Calculations on orthorhombic ThFe2CSi in Cmcm, no. 63 with GGA-PBEsol (remark: without LO-TO splitting) yield a highest phonon wavenumber at q = 0 (without LO–TO splitting) of 839 cm⁻¹.
Calculations on an isolated sheet of rhombohedral C in R-3m, no. 166 (1L nanosheet) with optB86b-vdW (remark: doubtful: differences from other cells or methods may come from unequal k-meshes, smearings or other settings; without LO-TO splitting) yield a highest phonon wavenumber at q = 0 (without LO–TO splitting) of 1565 cm⁻¹.
With GGA-PBEsol, we obtain for monoclinic Sc3InAlN5 in Cm, no. 8 (remark: without LO-TO splitting) a highest phonon wavenumber at q = 0 (without LO–TO splitting) of 598 cm⁻¹.
Calculations on monoclinic MoCrSi2 in P21, no. 4 with PET-OMat-S (machine-learned potential) (remark: without LO-TO splitting) yield a highest phonon wavenumber at q = 0 (without LO–TO splitting) of 443 cm⁻¹.
With GGA-PBEsol, we obtain for tetragonal FeRu in P4/mmm, no. 123 (remark: doubtful; without LO-TO splitting) a highest phonon wavenumber at q = 0 (without LO–TO splitting) of 170 cm⁻¹.
With GGA-PBEsol, we obtain for tetragonal CeNi2GaAs in I4mm, no. 107 (remark: without LO-TO splitting) a highest phonon wavenumber at q = 0 (without LO–TO splitting) of 258 cm⁻¹.
With PET-OMat-S+D3(BJ) (machine-learned potential), we obtain for monoclinic Bi2Sb2SeTe5 in Pm, no. 6 (remark: without LO-TO splitting) a highest phonon wavenumber at q = 0 (without LO–TO splitting) of 159 cm⁻¹.
With GGA-PBEsol, we obtain for orthorhombic PdSeS in Pca21, no. 29 (remark: without LO-TO splitting) a highest phonon wavenumber at q = 0 (without LO–TO splitting) of 371 cm⁻¹.
Calculations on WMo2S3Se3 in Cm with PET-OMAD-S+D3(BJ) (machine-learned potential) (remark: without LO-TO splitting) yield a highest phonon wavenumber at q = 0 (without LO–TO splitting) of 431 cm⁻¹.
Calculations on monoclinic In3Se2S in Cm, no. 8 with PET-OMat-S+D3(BJ) (machine-learned potential) (remark: without LO-TO splitting) yield a highest phonon wavenumber at q = 0 (without LO–TO splitting) of 286 cm⁻¹.
With PET-OMat-S (machine-learned potential), we obtain for CrMnTe2 in P4/mmm (remark: without LO-TO splitting) a highest phonon wavenumber at q = 0 (without LO–TO splitting) of 163 cm⁻¹.
Calculations on monoclinic W2MoSi6 in C2/m, no. 12 with GGA-PBE (remark: without LO-TO splitting) yield a highest phonon wavenumber at q = 0 (without LO–TO splitting) of 433 cm⁻¹.